DFT results

| formula | space group | functional | magnetization M [Bohr magnetons per atom] |
|---|---|---|---|
| monoclinic Am₂Br₅ | #11 | r2SCAN+rVV10 | 1.9 |
| cubic Ce₂Pd₂₁Si₆ | #225 | DFT (r2SCAN) | 0.1 |
| tetragonal Zr₂FeRh | #123 | DFT (r2SCAN) | 0.2 |
| alpha-Cu₃(AsO₄)₂ | #14 | r2SCAN+U | 0.0 |
| orthorhombic LaFeRu | #74 | DFT (r2SCAN) | 0.0 |
| trigonal BiScOsO₆ | #163 | DFT (r2SCAN) | 0.2 |
| cubic Ba₂GaUO₆ | #225 | r2SCAN+U | 0.0 |
| triclinic CsCeSn₂Cl₈ | #2 | r2SCAN+U | 0.1 |
| monoclinic Ti₄Zn₃Al₂ | #12 | DFT (r2SCAN) | 0.0 |
| rhombohedral PuOCl | #166 | r2SCAN+rVV10 | 0.0 |
| orthorhombic Zr₈Co₃Cu | #21 | DFT (r2SCAN) | 0.1 |
| monoclinic MgMnCrS₄ | #15 | DFT (r2SCAN) | 0.0 |